First-principles data

We ran HSE06-D3(BJ)//r2SCAN+rVV10 on the etch step (*NH)2(*O)SiF + H(g) → (*NH)2SiHF + *O• (H• breaking the Si-O back bond, from the Si side; NH in place of two of the site's O neighbours) on OH-terminated SiO2(101) (α-cristobalite, single silanols, 4.9 OH nm⁻²) (in-plane cell area of 1.63 nm²) and found that its calculated thin-slab bandgap (before the etch step, surface states included) is 6.77 eV, its highest occupied level of the slab relative to the vacuum level before reaction is -8.09 eV, its lowest unoccupied level of the slab relative to the vacuum level before reaction is -1.32 eV and its calculated gap between the highest occupied and lowest unoccupied levels of the thin slab with adsorbed products, including surface states is 2.76 eV. We ran HSE06-D3(BJ)//r2SCAN+rVV10 on the etch step (*Si)2(*SiH)SiH + F2(g) → (*Si)2SiHF + *SiHF (F2 breaking the Si-Si dimer bond; biaxially strained by +2%) on silicon (100) surface in the 2×1 reconstruction with one hydrogen atom at each end of every dimer (in-plane cell area of 1.23 nm²) (remark: its k-points omit Γ, so the gap may be too wide) and found that its calculated thin-slab bandgap (before the etch step, surface states included) is 2.08 eV, its highest occupied level of the slab relative to the vacuum level before reaction is -5.67 eV, its lowest unoccupied level of the slab relative to the vacuum level before reaction is -3.59 eV, its calculated thin-slab E_gap incl. surface states after reaction and desorption of any volatile product is 2.09 eV, its highest occupied energy level of the slab relative to vacuum after the reaction step and removal of any gaseous product is -6.00 eV and its vacuum-aligned lowest unoccupied level of the product slab, free of gaseous products is -3.90 eV. We ran HSE06-D3(BJ)//r2SCAN+rVV10 on the reaction N-H* + Pt(MeCp)Me3 → N-Pt(MeCp)Me2* + CH4 (first ligand exchange) on β-phase Si3N4(0001) at coverages of 6.0 NH2 nm⁻² and 6.0 NH nm⁻² (simulation cell of area 1.50 nm²) and found that its calculated electronic gap of the thin slab model with its surface states prior to the reaction step is 4.14 eV, its highest occupied level of the slab relative to the vacuum level before the reaction is -4.87 eV, its slab LUMO energy relative to vacuum before the reaction step is -0.73 eV, its calculated energy gap of the reacted thin slab including surface states once any gaseous product has left is 3.19 eV, its highest occupied level of the slab relative to the vacuum level after the reaction and removal of any gaseous product is -4.62 eV and its vacuum-aligned lowest empty level of the slab after reaction and purge of any gaseous product is -1.43 eV.